DFT results

compound; symmetry; system; method; remark; surface energy [J/m²]
Mg2InBi; Pmmn; (100) surface, 8.0 Å film; GGA-PBEsol; -; 0.39
HfZrCN; I-4m2; (100) surface, 11.5 Å film; MS1; doubtful: it includes the strain energy of another functional's geometry; 1.51
La5Ag4Cu; P4/mmm; (110)-oriented surface, 10.4-Å-thick slab; GGA-PBEsol; -; 0.83
Sc4AuGa3; P4/mmm; (110)-oriented surface, 7.1-Å-thick slab; r2SCAN+D3(BJ)-ATM; doubtful: it includes the strain energy of another functional's geometry; 1.41
CaAuBiSe3; P21/m; (100)-oriented surface, 15.1-Å-thick slab; SCAN+rVV10; doubtful: it includes the strain energy of another functional's geometry; 0.53
Ag3Te2; P-421m; (001)-oriented surface, 10.2-Å-thick slab; HSE06 hybrid DFT; doubtful: it includes the strain energy of another functional's geometry; 0.20
Hf2CrN3; Immm; (001) surface, 9.2 Å film; HSEsol; doubtful: it includes the strain energy of another functional's geometry; 3.14
Nb4W5; I4/mmm; (100) surface, 9.6 Å film; HSE06 hybrid DFT; doubtful: it includes the strain energy of another functional's geometry; 3.89